Computed values

Task: estimate the r2SCAN+rVV10 on r2SCAN geometries result for cleavage along a (0001) plane decorated with H interstitials in SiC (silicon carbide) (space group P6$_{3}$mc) (4H polytype, H coverage 24.4 nm⁻² (2 per primitive surface cell), charge-neutral cell, cleaved between atomic planes spaced 1.89 Å apart, one face Si-terminated and the other C-terminated) (remark: not checked against measurements; the guests by themselves already part the crystal).
Answer: peak traction (in rigid separation, estimated at r2SCAN's peak opening) 1.02 GPa and relative change in the peak traction (from the pure crystal's, estimated at r2SCAN's peak opening) -98.2 %

Task: estimate the r2SCAN+rVV10 on r2SCAN geometries result for decohesion between adjacent (100) planes in BaTiO$_{3}$ (barium titanate) (space group P4mm) (tetragonal perovskite structure, cut between atomic planes 1.99 Å apart, with Ti and O outermost on one side and Ba and O on the other) (remark: not checked against measurements; in r2SCAN the structure is unstable, or nearly so, even before it's strained).
Answer: peak traction (in rigid separation, estimated at r2SCAN's peak opening) 19.7 GPa